{"formula": "Ge8SSe5Te2", "sg": "Pm", "xc": "rev-vdW-DF2", "ΔHf [eV/atom]": -0.2}
{"formula": "orthorhombic MnP", "sg": "Pnma", "case": "(001) surface, 8.8 Å film", "xc": "PBE", "workfunction [eV]": 4.9}
{"formula": "fluorite-type SrF2(3 1 1) surface", "case": "10.4 Å thick", "xc": "PBE0@PBE", "theoretical minimum direct energy gap [eV]": 8.155}
{"formula": "Cu3Fe(1 1 0) surface", "sg": "P4/mmm", "case": "7.2 Å thick", "xc": "LDA", "electronic DOS in a window of about ±0.2 eV centered on the Fermi energy [states/eV per atom]": 0.625, "spin polarisation in the vicinity of the Fermi level [%]": -54.80, "maximum spin magnetic moment on a single atom [μB]": 2.715}